monoclinic HfO2 in P21/c, Si on Hf's site, net spin 0 μB at charge 0 and 1 μB at charge -1, in a metastable form at charge 0 | r2SCAN + one-dimensional multiphonon theory with HSE06 coupling (remark: one vibration describes it poorly; from an extrapolated curve; such values missed their lab check badly, and real capture can be far faster) | direct MPE electron capture cross section at 300 K (initial charge 0): 2.3e-21 cm²
Si nitride Si-N bond cleavage by F⁻ (Si(NH₂)F₂-N(SiH₃)₂ cluster, water as solvent), extra explicit waters: 3, etchant: 1 M, mechanism: associative | DLPNO-CCSD(T)/CBS//B3LYP-D4 plus ωB97M-V/SMD solvation (remark: this method missed its lab check) | relative Gibbs energy of the pre-reactive complex (25 °C, separated reactants as zero): 29.9 kJ/mol | relative Gibbs energy of TS1 (Si-F formation, 25 °C, separated reactants taken as zero): 48.9 kJ/mol | relative Gibbs energy of intermediate 1 (adduct, 25 °C, separated reactants = 0): -8.9 kJ/mol | ΔG(TS2) vs. separated reactants (Si–O formation, 2 H transfers, 25 °C): 55.4 kJ/mol | Gibbs energy ΔG of the 2nd intermediate (addition complex) relative to the infinitely separated reactants at 25 °C: -32.5 kJ/mol | G(INT3, adduct) − G(separated reactants) at 25 °C: 34.4 kJ/mol
amorphous mixed oxide of indium, gallium and zinc in the atomic proportions 2:1:2, O atom (neighbours Ga at 1.78 Å (which has 4 O), Ga at 1.91 Å (5 O), In at 2.15 Å (6 O)), pristine, quenched model 4 | LAK ΔSCF on r2SCAN geometries (remark: not checked against measurements; a learned potential made the glass) | oxygen 1s core-level binding energy minus its mean value in the film without defects: -0.10 eV
Sc + Ga system (two neutral atoms in free space), lowest electronic state found, relative to the separated-atom limit | scalar-relativistic ωB97M-V (remark: not checked against measurements) | potential energy of interaction with the atoms 1.8 Å apart: 3.888 eV | potential energy of interaction with the atoms 2 Å apart: 1.521 eV | potential energy of interaction with the atoms 2.2 Å apart: 0.204 eV | potential energy of interaction with the atoms 2.4 Å apart: -0.467 eV